Calculations on Cu(dmap)2 adsorbed on Al-terminated θ-CuAl2(001) precovered with 21.9 Cu per nm² (1.83 nm² cell, dmap: 1-dimethylamino-2-propoxide) with rev-vdW-DF2 (remark: the surface itself rearranges; a bond is so stretched that an adsorbate may be little more than its pieces; the layer has a lower arrangement that the search missed; the layer is metastable) yield a shortest adsorbate-surface Cu-Cu bond length of 2.41 Å, a shortest interfacial O–Cu bond, adsorbate O to surface Cu of 1.96 Å, a shortest interfacial N–Cu bond, adsorbate N to surface Cu of 2.09 Å, a longest C-C bond length in the adsorbate of 1.54 Å, a r_max(C–O), adsorbate-internal bonds of 1.43 Å and a length of the Cu–N bond in the adsorbed state of 2.09 Å.
Calculations on atomic Cu adsorbed on Cu(111) with rev-vdW-DF2 yield a shortest adsorbate-surface Cu-Cu bond length of 2.38 Å.